Simulation summary

Ca3Ga4Al2 (C2/m), neutral Al-on-Ca antisite (13-fold site), 27-atom cell by r²SCAN -> mean outward shift of the defect site's first shell of neighbours -0.066 Å, largest shift of a host atom 0.707 Å